Formula, Symmetry, Case, Functional, Result
Sn₂Ge₅Si, "Pm, monoclinic", "neutral Ge-site vacancy (V_Ge) (site 5 of 5), 32-atom supercell", HSE, average DOS within approximately ±0.4 eV of the Fermi level 0.154 states/eV per atom
YIr₃B₂, "P6/mmm, hexagonal", -, r²SCAN, average DOS within approximately ±0.4 eV of the Fermi level 0.322 states/eV per atom; arithmetic mean of the Voigt and Reuss shear moduli 139.6 GPa; aggregate Young's modulus Y (VRH) 355.8 GPa; c11 484.5 GPa; c12 134.9 GPa; c13 193.5 GPa
Mg₉In₄, "I4/m, tetragonal", "substitutional Au impurity at the Mg site (Au_Mg) (site 3 of 3), substituted fraction x = 1/27", HSE, average DOS within approximately ±0.4 eV of the Fermi level 0.337 states/eV per atom
MgPd2Zn, I4/mmm, -, HSEsol, average DOS within approximately ±0.4 eV of the Fermi level 0.214 states/eV per atom